Calculated properties

At the r²SCAN level, ErDyO2Te [#11] shows a conduction-band effective mass at 11° from [10−1] of 0.41 mₑ, a me*[010] of 0.78 mₑ and a conduction-band effective mass at 18° from [101] of 0.96 mₑ.

According to r²SCAN, ZrRaN2 [#129] has an electron mass m* in the basal (ab) plane of 0.23 mₑ.

According to r²SCAN+rVV10, SnZnK2Br6 [#146] has an electron mass m* in the basal (ab) plane of 0.73 mₑ and an electron effective mass me* along the c direction of 0.60 mₑ.

At the r²SCAN+rVV10 level, C6H9N3S3 [#176] shows an electron mass m* in the basal (ab) plane of 1.9 mₑ and an electron effective mass me* along the c direction of 3.0 mₑ.

According to r²SCAN+rVV10, DyPr3Cs4S8 [#166] has an electron mass m* in the basal (ab) plane of 0.52 mₑ and an electron effective mass me* along the c direction of 0.65 mₑ.

At the r²SCAN level, huntite-type PrGa3B4O12 shows an electron mass m* in the basal (ab) plane of 0.58 mₑ and an electron effective mass me* along the c direction of 0.82 mₑ.

According to r²SCAN+rVV10, AlPSe4 [#15] has a [10−1]-direction electron mass of 0.53 mₑ, a conduction-band effective mass at 2° from [101] of 1.0 mₑ and a me*[010] of 1.3 mₑ.

According to r²SCAN, 15R-SiC has an electron mass m* in the basal (ab) plane of 0.33 mₑ and an electron effective mass me* along the c direction of 0.47 mₑ. As measured, it has an electron mass of 0.25 m_e (15R, in the basal plane, 298 K) and an electron mass of 0.53 m_e (15R, along c, Faraday rotation).

According to r²SCAN+rVV10, AlAsSe3 [#12] has a me*[010] of 0.13 mₑ, an effective mass of conduction electrons along a direction inclined 7° to the reciprocal lattice vector a* of 0.41 mₑ and a me* (7° from [001]) of 4.0 mₑ.

At the r²SCAN+U level, CoNiGeO4 [#91] shows an electron mass m* in the basal (ab) plane of 0.38 mₑ and an electron effective mass me* along the c direction of 0.37 mₑ.

According to r²SCAN+rVV10, BiNdNa2Te4 [#10] has a me*[010] of 0.15 mₑ, an electron effective mass along a of 0.34 mₑ and an effective electron mass along c* of 0.53 mₑ.

At the r²SCAN+rVV10 level, CaSr2AsN [#123] shows an electron mass m* in the basal (ab) plane of 0.17 mₑ and an electron effective mass me* along the c direction of 0.50 mₑ.

At the r²SCAN+rVV10 level, HfIn2Br6 [#148] shows an electron mass m* in the basal (ab) plane of 2.2 mₑ and an electron effective mass me* along the c direction of 2.2 mₑ.

At the r²SCAN level, Cu2GdCeO2Se2 [#99] shows an electron mass m* in the basal (ab) plane of 0.88 mₑ.

According to r²SCAN, TiCdGdSbO7 [#74] has an electron effective mass along a of 1.9 mₑ, a me*[010] of 2.2 mₑ and an electron effective mass me* along the c direction of 2.6 mₑ.

At the r²SCAN+rVV10 level, LiNO3·3H2O [#63] shows an electron effective mass me* along the c direction of 2.8 mₑ, a me*[010] of 3.0 mₑ and an electron effective mass along a of 5.9 mₑ.

According to r²SCAN+rVV10, C14H13CoNO7 [#2] has an electron effective mass at 3° from the a axis of 1.2 mₑ and an electron effective mass at 3° from the b axis of 8.7 mₑ.

At the r²SCAN+rVV10 level, C17H40N8O10 [#5] shows a me*[010] of 5.0 mₑ, a conduction-band effective mass at 11° from [10−1] of 7.7 mₑ and an electron mass 21° off the ab-plane normal of 13 mₑ.

At the r²SCAN level, Ca3CdC4O12 [#155] shows an electron mass m* in the basal (ab) plane of 0.71 mₑ and an electron effective mass me* along the c direction of 1.6 mₑ.

According to r²SCAN+U, VSb2O5 [#62] has an electron effective mass along a of 0.86 mₑ, an electron effective mass me* along the c direction of 1.2 mₑ and a me*[010] of 4.9 mₑ.

According to r²SCAN, La3WO6(BO3) [P63] has an electron mass m* in the basal (ab) plane of 8.0 mₑ and an electron effective mass me* along the c direction of 3.0 mₑ.

According to r²SCAN+rVV10, C10H16AgF6N4P [C2/c] has an electron effective mass me* along the c direction of 0.38 mₑ and a me*[010] of 23 mₑ.

At the r²SCAN+rVV10 level, SeS2 [#5] shows a me*[010] of 0.77 mₑ, an electron effective mass me* along the c direction of 1.0 mₑ and an electron effective mass along a of 2.0 mₑ.

According to r²SCAN+rVV10, SnZnRb2Cl6 [#1] has an electron mass 19° off the ab-plane normal of 0.47 mₑ, a conduction-band effective mass at 14° from [110] of 1.4 mₑ and a conduction-band effective mass at 13° from [1−11] of 4.0 mₑ.